gas-phase dissociation AsH(OMe)⁻ → AsH + OCH3⁻ by ωB97M-V//ωB97X-D3(BJ) (remark: not checked against measurements) => energy of dissociation at 0 K 2.31 eV
L12 Al3Zr(111) roughened by a half-monolayer strip of its own atoms between two straight steps, steps about 15.0 Å apart, 174 Å² surface cell by PBEsol + Boltzmann transport (remark: the same calculation in r2SCAN missed its lab check on pure metals) => degree of diffuse electron scattering, 1 - p (0 when purely specular) 0.642, Δρ·d per surface, thick-film limit, averaged over current directions 11.06 μΩ cm nm, thick-film resistivity increase times thickness per surface for current along [10-1], parallel to the steps 9.45 μΩ cm nm, single-surface contribution to Δρ·d in a thick film with [1-21] current transverse to the steps 12.70 μΩ cm nm
non-crystalline SiC hydrogenated to 42 at.% H (cell formula Si40C44H60), reaction Si-CH3 + H2O → Si-OH + CH4 of one molecule with one Si-CH3 bond, at one 1.88 Å bond picked for a low transition state, with the attacked Si bonded to 2 C and 2 Si, and the leaving C to 3 H and 1 Si at angles of 108°, 109° and 114° to the bond by r2SCAN+rVV10 (remark: not checked against measurements; the glass is a bond-switching model) => encounter complex energy relative to the infinitely separated molecule and glass -0.19 eV
H-transfer step from adsorbed BH2Cl to the W(110) surface, BH2Cl* → BHCl* + H* by harmonic transition-state theory on RPBE//rev-vdW-DF2 => base-10 logarithm of the forward reaction rate constant in s⁻¹ at 200 °C 9.9, base-10 logarithm of the forward reaction rate constant in s⁻¹ at 300 °C 10.6, base-10 logarithm of the forward reaction rate constant in s⁻¹ at 400 °C 11.1, base-10 logarithm of the per-site reverse rate constant in s⁻¹ at 300 °C and unit coverages 7.7, log10 of the reaction probability per incident gas molecule at 300 °C 0.0